r2SCAN gives an O atom (bonded to 3 In and 1 Zn; 3.43 Å from the defect) at an O vacancy with one H 2.5 Å away (charge -1; as H on metal; the missing O was bonded to 3 In and 1 Zn; the metals nearest to the vacant site are In at 1.6 Å, In at 1.8 Å, Zn at 2.7 Å, In at 2.7 Å and In at 3.3 Å) in a-InGaZnO (In:Ga:Zn = 5:1:3) (remark: such values missed their lab check; a learned potential made the glass; metals trap two of the electrons, and in HSE06 such forms are almost never as stable as charge +1) a ¹⁷O quadrupolar coupling constant C_Q of 2.31 MHz and a ηQ of 0.74.
HSE06 on r2SCAN geometries gives an O atom (bonded to 2 In and 2 Ga; 3.51 Å from the defect) at interstitial H (charge +1; as a hydroxyl; nearest metals Ga at 2.5 Å, Ga at 2.6 Å, Ga at 2.6 Å, Zn at 2.7 Å and In at 2.8 Å) in a-InGaZnO (In:Ga:Zn = 2:3:1) (remark: such values missed their lab check; a learned potential made the glass) a ¹⁷O quadrupolar coupling constant C_Q of -2.34 MHz.
r2SCAN predicts that an O atom (bonded to 3 In and 1 Zn at 2.09 to 2.38 Å) in a-InZnO (In:Zn = 2:1) (quenched sample no. 7, free of defects) (remark: such values missed their lab check; a learned potential made the glass) has a ¹⁷O quadrupolar coupling constant C_Q of 3.83 MHz and a ηQ of 0.55.
r2SCAN gives an O atom (bonded to 1 Ga and 2 Zn; to 1 In, 1 Ga and 2 Zn without the defect; 3.49 Å from the defect) at interstitial H (charge -1; as a hydroxyl; nearest metals Zn at 2.3 Å, Zn at 2.4 Å, Ga at 2.6 Å, Zn at 2.6 Å and In at 3.0 Å) in a-InGaZnO (In:Ga:Zn = 1:3:6) (remark: such values missed their lab check; a learned potential made the glass; metals trap two of the electrons, and in HSE06 such forms are almost never as stable as charge +1; includes a lasting rearrangement of the glass) a ¹⁷O quadrupolar coupling constant C_Q of 4.49 MHz and a ηQ of 0.49.
r2SCAN predicts that an O atom (bonded to 2 In and 2 Zn; 2.75 Å from the defect) at an O vacancy holding one H (charge -1; as H on metal; the missing O was bonded to 1 Ga and 2 Zn; nearest metals Zn at 1.4 Å, Ga at 1.8 Å, Zn at 2.0 Å, Zn at 3.4 Å and In at 3.6 Å) in a-InGaZnO (In:Ga:Zn = 1:1:4) (remark: such values missed their lab check; a learned potential made the glass; it may ionize in a larger cell; metals trap two of the electrons, and in HSE06 such forms are almost never as stable as charge +1) has a ¹⁷O quadrupolar coupling constant C_Q of 1.14 MHz and a ηQ of 0.38.
HSE06 on r2SCAN geometries predicts that an O atom (bonded to 4 Zn; 3.18 Å from the defect) at an O vacancy holding one H (charge -1; as H on metal; the missing O was bonded to 2 In and 1 Ga; nearest metals In at 1.9 Å, Ga at 1.9 Å, In at 2.4 Å, Zn at 2.6 Å and Zn at 3.3 Å) in a-InGaZnO (In:Ga:Zn = 2:1:3) (remark: such values missed their lab check; a learned potential made the glass; it may ionize in a larger cell; metals trap two of the electrons, and in HSE06 such forms are almost never as stable as charge +1) has a ¹⁷O quadrupolar coupling constant C_Q of -2.97 MHz.
r2SCAN gives an O atom (of a hydroxyl; neighbours Ga at 2.05 Å (which has 6 O), In at 2.26 Å (5 O), In at 2.34 Å (6 O); H at 0.991 Å; 0.99 Å from the defect) at interstitial H (charge +1; as a hydroxyl; nearest metals Ga at 2.7 Å, In at 2.7 Å, In at 2.8 Å, In at 2.9 Å and In at 3.0 Å) in a-InGaZnO (In:Ga:Zn = 4:1:1) (remark: such values missed their lab check; a learned potential made the glass; includes a lasting rearrangement of the glass) a ¹⁷O quadrupolar coupling constant C_Q of -4.77 MHz and a ηQ of 0.68.
LAK on r2SCAN geometries gives an O atom (bonded to 1 Ga and 3 Zn; 3.89 Å from the defect) at an O vacancy (charge +2; the missing O was bonded to 2 Ga and 1 Zn; nearest metals Ga at 2.0 Å, Ga at 2.1 Å, Zn at 2.5 Å, Ga at 3.3 Å and Ga at 3.4 Å) in amorphous Ga-Zn oxide (Ga:Zn = 1:1) (remark: such values missed their lab check; a learned potential made the glass; the sign means little, as η is near 1) a ¹⁷O quadrupolar coupling constant C_Q of -2.64 MHz.
r2SCAN gives an O atom (bonded to 3 Ga at 1.90 to 1.92 Å) in a-InGaO (In:Ga = 1:5) (quenched sample no. 5, free of defects) (remark: such values missed their lab check; a learned potential made the glass) a ¹⁷O quadrupolar coupling constant C_Q of 5.26 MHz and a ηQ of 0.36.
HSE06 on r2SCAN geometries gives an O atom (bonded to 1 In, 1 Ga and 1 Zn; 3.33 Å from the defect) at interstitial H (charge -1; as H on metal; nearest metals Zn at 1.6 Å, Ga at 1.8 Å, In at 2.8 Å, In at 3.1 Å and In at 3.3 Å) in a-InGaZnO (In:Ga:Zn = 2:1:2) (remark: such values missed their lab check; a learned potential made the glass; usually not the lowest form at this charge) a ¹⁷O quadrupolar coupling constant C_Q of 5.75 MHz.
HSE06 on r2SCAN geometries gives an O atom (bonded to 3 Ga; 3.09 Å from the defect) at an O vacancy with one H 2.5 Å away (charge -1; as H on metal; the missing O was bonded to 3 Ga; the metals nearest to the vacant site are Ga at 1.1 Å, Ga at 1.6 Å, Ga at 2.5 Å, Ga at 3.1 Å and Ga at 3.4 Å) in a-Ga₂O₃ (remark: such values missed their lab check; a learned potential made the glass; metals trap two of the electrons) a ¹⁷O quadrupolar coupling constant C_Q of 5.90 MHz.
HSE06 on r2SCAN geometries gives an O atom (bonded to 3 In and 1 Zn at 2.03 to 2.25 Å) in a-InGaZnO (In:Ga:Zn = 3:2:1) (quenched sample no. 5, free of defects) (remark: such values missed their lab check; a learned potential made the glass; the sign means little, as η is near 1) a ¹⁷O quadrupolar coupling constant C_Q of -1.88 MHz.